ScAg2ZnF7 (Imm2), Cu-for-Zn substitution, 1/4 substitution by HLE17 -> net spin magnetic moment per cell 1 Bohr magnetons, maximum local spin moment 0.727 Bohr magnetons
Pb4AsI5 (P-1), neutral Pb vacancy (next to 1 As and 5 I), 30-atom cell by DFT-HSE06 (remark: doubtful) -> net spin magnetic moment per cell 0.500 Bohr magnetons, maximum local spin moment 0.245 Bohr magnetons